Calculated properties

When CaAuAl2 [Cmcm] is calculated with PBEsol, the density of states N(E) averaged over approximately EF ± 0.2 eV is 0.307 states/eV per atom, the Hill-averaged shear modulus GH is 46.52 GPa, the Young's modulus E in the Hill approximation is 115.9 GPa, the Poisson's ratio (Voigt–Reuss–Hill average) is 0.245, the longitudinal acoustic velocity (polycrystalline average) is 4.736 km/s and the transverse elastic wave velocity in the polycrystal is 2.751 km/s.

When the (110) surface plane of SnGe2 [Imma] (4.0-Å-thick slab passivated with hydrogen) is calculated with r²SCAN+rVV10, the ionization potential (IP) is 5.80 eV.

When La4InTe3 [I4/mmm] is calculated with PBEsol, the c33 is 146.2 GPa, the c44 is 13.17 GPa, the Poisson's ratio (Voigt–Reuss–Hill average) is 0.294, the longitudinal acoustic velocity (polycrystalline average) is 3.757 km/s, the transverse elastic wave velocity in the polycrystal is 2.028 km/s and the Debye characteristic temperature from elastic data is 210.2 K.

When the (10-10) surface plane of ZrPdSi [P-62m] (22.8 Å thick film) is calculated with r²SCAN+SOC, the vacuum work function is 3.21 eV.

When the (100) surface of CeRuAsO [P4/nmm] (8.1 Å film) is calculated with r²SCAN+SOC (remark: doubtful), the vacuum work function is 3.78 eV.

When a neutral Ti vacancy in TiV3 [Fm-3m] (32-atom cell, V-rich) is calculated with LDA (remark: doubtful: it includes the strain energy of another functional's geometry), the E_f is 2.67 eV.

When In incorporated on the Se sublattice (site 2 of 2) in 2H epsilon-GaSe (1-in-16 replacement) is calculated with HSE06+D3(BJ) (remark: doubtful: it includes the strain energy of another functional's geometry), the substitution energy is 3.71 eV.

When a neutral Ni-on-Cr antisite in CrNiGe [Cmcm] (supercell size: 24 atoms) is calculated with r2SCAN (remark: doubtful), the density of states N(E) averaged over approximately EF ± 0.4 eV is 0.443 states/eV per atom, the spin polarization near EF is -4.80 %, the total spin magnetic moment of the cell is 4.532 μB and the largest single-site spin moment (m_max) is 3.258 μB.

When the (0001) surface plane of Ti3Mo2 [R-3m] (18.3 Å thick film) is calculated with rVV10, the vacuum work function is 3.94 eV.

We ran r²SCAN+D3(BJ) on Nb incorporated on the Cd sublattice in chalcopyrite CdGeAs2 [I-42d] (1-in-10 replacement) and found that its substitution energy is 1.57 eV.

We ran r²SCAN+rVV10 on Hf5Zn2Ga [I4/mmm] and found that its density of states N(E) averaged over approximately EF ± 0.4 eV is 0.753 states/eV per atom.

We ran r2SCAN on a neutral Ga vacancy (site 1 of 3) in Sr2ZnGa4Al3 [P-4m2] (30-atom cell, from the pure elements) and found that its E_f is 1.19 eV.